Simulation summary

HSE06 hybrid DFT gives ZnCd2SeTe2 (Cmc21) a calculated band gap of 1.67 eV.